Simulation summary

Crystal & Space group & System & Theory & Remark & Result & experimental value \\
\hline
trigonal ordered In$_{0.5}$Ga$_{0.5}$P & P3m1 & neutral point defect Ga$_{\mathrm{In}}$, 36-atom supercell & PBEsol+D3(BJ) & - & calculated widest gap near the Fermi level 0.639 eV; calculated gap between filled and empty levels 0.639 eV & undoped In0.5Ga0.5P (phase not stated): band gap = 1.8 eV \\
monoclinic TiSiN$_2$O & Cm & - & DFT (PBE) & doubtful: it includes the strain energy of another functional's geometry & formation energy -1.70 eV per atom & - \\